When CH3CH(CH3)NCHCH3(ads) → CH3CH(CH3)NCCH3(ads) + H(ads) on Al-terminated NiAl(100) is calculated with optB88-vdW//rev-vdW-DF2 (remark: the same calculation in rev-vdW-DF2 missed its lab check), the activation barrier relative to the adsorbed reactant is 0.49 eV and the transition-state energy relative to the gas-phase reactant is -2.05 eV.
When an O atom (bonded to 4 In; 3.80 Å from the defect) at interstitial H (charge +1; as a hydroxyl; nearest metals Zn at 2.5 Å, In at 2.6 Å, In at 2.6 Å, In at 2.7 Å and In at 3.1 Å) in non-crystalline In-Zn oxide of metal composition In:Zn = 1:1 is calculated with HSE06 on r²SCAN geometries (remark: such values missed their lab check; a learned potential made the glass; includes a lasting rearrangement of the glass), the ¹⁷O quadrupole coupling constant (C_Q) is 2.74 MHz.
When an O atom (bonded to 3 In and 1 Zn; 2.85 Å from the defect) at interstitial H (charge -1; as a hydroxyl; nearest metals In at 2.4 Å, Zn at 2.5 Å, In at 2.7 Å, In at 2.9 Å and In at 2.9 Å) in non-crystalline In-Zn oxide of metal composition In:Zn = 5:1 is calculated with LAK on r²SCAN geometries (remark: such values missed their lab check; a learned potential made the glass; it may ionize in a larger cell; metals trap two of the electrons, and in HSE06 such forms are almost never as stable as charge +1), the ¹⁷O quadrupole coupling constant (C_Q) is 2.56 MHz.
We ran r²SCAN with HSE06 band edges on Ta substituting for Al in magnesium aluminum oxide spinel (No. 227) (remark: such peaks were too low in GaN) and found that its luminescence peak if a centre of charge +1 captures a hole radiatively is 2.90 eV.
We ran rev-vdW-DF2 on the reaction Ru(CH3)Cl(CO)3* + H* → RuCl(CO)3* + CH4* on Al/Ru-terminated RuAl(110) (remark: this method puts whole depositions too far uphill) and found that its reaction energy for separately adsorbed reactants and products is 0.09 eV.
We ran ωB97M-V/SMD//B3LYP-D4 on the aqueous reaction of the HF2⁻ ion with GeF3–OSi(OH)3 (a molecular model of germanium silicate) to cleave the Ge–O linkage (3 added explicit waters, c(etchant) = 1 mol/L, along the associative path) (remark: this method missed its lab check; no saddle was found, so a constrained structure stands in for it) and found that its electronic energy of TS1 (Ge–F bond formation and H transfer) relative to the separated reactants is -62.1 kJ/mol.
When an ordered monolayer of the phosphonic acid C8H19O3P (R-PO(OH)2 → RPO3H* + ½ H2, R = octyl) on clean Ti(0001) (packing density 4.49 molecules/nm², 1 per supercell) is calculated with r²SCAN+rVV10 on rev-vdW-DF2 geometries (remark: this kind of calculation missed its lab check; r2SCAN+rVV10's magnetism here may be an artefact; such changes were mostly too negative; without spin, though the layer may be magnetic), the ΔΦ is -2.40 eV.
When the oxidative addition reaction Ir(CH2CHCH2)(CO)2 + CH4 → IrH(CH2CHCH2)(CH3)(CO)2 in the gas phase is calculated with r²SCAN-D4//ωB97X-D3(BJ) (remark: the same calculation in ωB97M-V missed its lab check on activation energies), the enthalpy of activation at 298 K (singlet pathway, from separated reactants) is 125.9 kJ/mol.
When a Ga vacancy defect complexed with Ge substituting for Ga in wurtzite gallium(III) nitride (No. 186) (overall spin moment 2 μB when the defect charge is 0, 1 μB when it is -1) is calculated with r²SCAN + one-dimensional multiphonon theory with HSE06 coupling (remark: other routes probably dominate; such values missed their lab check badly, and real capture can be far faster), the hole capture cross section by direct multiphonon emission at 300 K for the defect in charge state -1 is 1.6e-16 cm².
When an O atom (neighbours Ga at 1.80 Å (which has 4 O), Ga at 1.86 Å (4 O), In at 2.50 Å (6 O)) in non-crystalline In–Ga–Zn oxide with [In]:[Ga]:[Zn] = 1:4:1 (undefected host, quenched structure no. 1, broadening width 1 eV, energies corrected to reproduce the experimental peak in ZnO) is calculated with r²SCAN with a full core hole (remark: such values missed their lab check; a learned potential made the glass), the photon energy at which the O K-edge absorption cross section first reaches 0.25 Mb is 532.09 eV, the centre of gravity of the oxygen K-edge X-ray absorption spectrum over 528–548 eV is 538.27 eV, the energy of the 1st of 4 peaks in the oxygen K-edge X-ray absorption spectrum is 533.9 eV, the O K-edge photoabsorption peak location (no. 2 of 4) is 537.0 eV, the O K-edge XANES peak position (peak 3 of 4) is 542.2 eV and the oxygen K-edge absorption peak energy (4th of 4 peaks) is 546.1 eV.
We ran rev-vdW-DF2 on adsorbed HCHO on Rh(111) (cyclopentadienyl precoverage 1.9 nm⁻²) (1.57 nm² of surface per periodic cell) (remark: this method missed its lab check on clean surfaces) and found that its adsorption energy E_ads (negative = bound) is -1.13 eV.
When an O atom (bonded to 1 In and 2 Zn; to 2 In and 2 Zn without the defect; 2.71 Å from the defect) at an O vacancy with one H 3.5 Å away (charge -1; as H on metal; the missing O was bonded to 3 In and 1 Zn; the metals nearest to the vacant site are In at 1.9 Å, In at 2.2 Å, In at 2.2 Å, In at 2.4 Å and Zn at 2.9 Å) in non-crystalline In–Ga–Zn oxide with [In]:[Ga]:[Zn] = 4:2:3 is calculated with HSE06 on r²SCAN geometries (remark: such values missed their lab check; a learned potential made the glass; it may ionize in a larger cell; metals trap two of the electrons, and in HSE06 such forms are almost never as stable as charge +1), the ¹⁷O quadrupole coupling constant (C_Q) is 4.01 MHz.